Simulation summary

formula & space group & case & method & D(E) averaged from about 0.4 eV below to about 0.4 eV above E_F [states/eV per atom] \\
\hline
CaLaInSn & F-43m & neutral Sn-on-Ca antisite, 32-atom cell & r²SCAN & 0.591 \\
Ca2PdAu3In2 & P3m1, #156 & neutral Ca vacancy (V_Ca) (14-fold site), 32-atom cell & rMS-RPBEl & 0.429 \\